* monoclinic SnK3Po3 [P2_1/c, monoclinic]: r²SCAN+rVV10 computed electronic band gap 1.2 eV
* rhombohedral W7In8Se14S8 [R3, rhombohedral]: r2SCAN volume 26 Å³/atom
* trigonal GaZnS2Cl [P-3m1, trigonal]: r²SCAN+rVV10 mass density 3.51 g/cm3, ΔE vs. competing phases 170 meV atom⁻¹, E_coh 3.32 eV per atom
* rhombohedral ThAl2CaO6 [R32, rhombohedral]: HSE06 computed minimum direct energy gap 6.66 eV
* tetragonal YBa2O3 [I4mm, tetragonal]: r²SCAN+rVV10 (remark: the magnetic order is undecided) site magnetic moment (max.) 0.06 Bohr magnetons, saturation magnetic polarisation J_s 0.09 T, absolute spin polarisation at the Fermi level 34 %
* tetragonal Bi2OS2 [P4/nmm, tetragonal]: r²SCAN+D4 incompressibility 69 GPa
* monoclinic Hf15ScLi32N31 [Cm, monoclinic]: r2SCAN incompressibility 138 GPa
* PrOs2 [P63/mmc], (10-12) surface: r²SCAN+rVV10 workfunction 3.2 eV
* orthorhombic Sn2YLuBaSe [Pmmn, orthorhombic], (0 0 1) face: r²SCAN+rVV10 workfunction 1.4 eV
* monoclinic HoTe3 [P2_1, monoclinic]: r²SCAN+D4 (remark: 4f moments left out) net magnetic moment μ 0.0 μB per atom
* SiAs2O5 [Cmc21]: r2SCAN mass density 3.35 g/cm3, ΔE vs. competing phases 45 meV atom⁻¹, E_coh 4.96 eV per atom
* Ni12Zn9Sn2Ge [Pmm2]: r2SCAN net magnetic moment μ 0.0 μB per atom
* hexagonal-diamond Ge [P63/mmc]: r2SCAN heat of formation 0.0 eV per atom
* hexagonal Al2Ni6Zr3 [P-6m2, hexagonal]: r2SCAN heat of formation -0.5 eV per atom
* triclinic Fe5Mg3Na2O10 [P-1, triclinic]: r²SCAN+U+rVV10 mass density 4.65 g/cm3, ΔE vs. competing phases 28 meV atom⁻¹
* monoclinic Ti6KC4O4 [P2_1/m, monoclinic]: r2SCAN volume 12 Å³/atom
* orthorhombic Ti2GeO6 [Ibam, orthorhombic]: HSE06 volume 20 Å³/atom
* rhombohedral YRbSeS [R3m, rhombohedral], (10-17) face: r²SCAN+rVV10 γ_surf 0.6 J/m^2
* tetragonal NbThGe [P4/nmm, tetragonal], (0 0 1) face: r2SCAN workfunction 2.9 eV
* Y2Se3 [C2/c]: G0W0 from r²SCAN (with r²SCAN's spin-orbit coupling added) computed direct bandgap E_g,dir (G0W0 with SOC) 2.64 eV, computed E_g,dir − E_g (G0W0+SOC) 0.11 eV
* CuTa16Mo7O48 [P1]: r²SCAN+U mass density 8.52 g/cm3, ΔE vs. competing phases 141 meV atom⁻¹
* orthorhombic Sc2Ca2O5 [Pbam, orthorhombic]: r2SCAN mass density 3.72 g/cm3, ΔE vs. competing phases 36 meV atom⁻¹, E_coh 6.48 eV per atom
* rhombohedral Ge23N32Te [R-3m, rhombohedral]: r²SCANh computed electronic band gap 1.0 eV
* Ca3Mg3Te2O12 [R3]: HSE06 computed minimum direct energy gap 5.14 eV